[HSE06 on r²SCAN geometries] a-InGaZnO4 (cooling rate 270 K/ps), In atom (bonded to 5 O; to 6 O without the defect; 3.46 Å from the defect) at an O vacancy holding two H (charge +2; as one H on metal and a hydroxyl; the missing O was bonded to 2 In and 1 Ga; nearest metals Ga at 1.8 Å, In at 2.4 Å, Zn at 2.9 Å, In at 3.0 Å and In at 3.7 Å) (remark: such values missed their lab check, which had only other elements; a learned potential made the glass): C_Q (e²qQ/h) of ¹¹⁵In = 218 MHz
[ωB97M-V//PBE0-D3(BJ)] gas-phase reaction GeMe3Et → GeMe3 + Et: bond-breaking enthalpy at 298 K = 319.6 kJ mol⁻¹, reaction free energy at 298 K and 1 bar = 264 kJ mol⁻¹, reaction free energy at 500 K and 1 bar = 226 kJ mol⁻¹, reaction free energy at 700 K and 1 bar = 188 kJ mol⁻¹
[harmonic transition-state theory on RPBE//rev-vdW-DF2] reaction HCOOH* → HCO* + OH* on Ru(10-15) precovered with 0.6 cymene per nm², 1.69 nm² cell, cymene: p-cymene (remark: an adsorbed state may be short-lived; the search may have missed a lower arrangement of the layer): log10 of the forward rate coefficient in s⁻¹ at 200 °C = 8.1, log10 of the forward rate coefficient in s⁻¹ at 300 °C = 9.0, log10 of the forward rate coefficient in s⁻¹ at 400 °C = 9.7
[r²SCAN+rVV10] tetragonal P42/nmc ZrO2, epitaxially strained to the (101) plane of the polar phase at +3% biaxial strain, in its own lowest-energy orientation (remark: the tetragonal cell is distorted, and is tetragonal only on average): mean BEC of Zr = 5.36 e, mean BEC of O = -2.68 e